Formula & Space group & System & lab value & Theory & Remark & Enthalpy of formation [eV/atom] \\
\hline
yttrium scandium aluminum nitride YSc₂AlN₄ & P1 & P1 order with 58% unlike pairs & - & rev-vdW-DF2 & doubtful: it includes the strain energy of another functional's geometry & -1.80 \\
BaPbGe2O6 & P4/mmm & - & - & r2SCAN+rVV10 & - & -1.98 \\
Pb₂Zn₂S₃Se & P3m1 & - & - & MACE-MPA-0 (machine-learned potential) & - & -0.53 \\
wurtzite GaN & P6₃mc & - & formation enthalpy -160 kJ/mol & MS2 & - & -0.44 \\
ruthenium cobalt nickel silicide RuCoNi₂Si₈ & P4mm & - & - & r2SCAN & doubtful: it includes the strain energy of another functional's geometry & -0.38 \\
24R-SiC & - & - & SiC (phase not stated): formation enthalpy -65.3 kJ/mol (298 K) & PET-OMAD-S (machine-learned potential) & - & -0.27 \\
ordered ReS₀.₅Se₁.₅ & P3m1 & - & - & PBE & doubtful: it includes the strain energy of another functional's geometry & -0.10 \\
scandium indium gallium oxide Sc₂InGaO₆ & R3 & - & - & MACE-MPA-0+D3(BJ) (machine-learned potential) & - & -2.82 \\
Ga₂In₃P₃As₂ & Imm2 & - & - & PET-MAD-S 1.6 (machine-learned potential) & - & -0.40 \\
lead silicide Pb₃Si₅ & C222 & - & - & r2SCAN & - & 0.42 \\
barium strontium tantalum oxide Ba₃SrTa₂O₉ & P3̄m1 & - & - & PBEsol & - & -3.07 \\
GaB₃PSb₂As & Pm & - & - & r2SCAN & - & 0.17 \\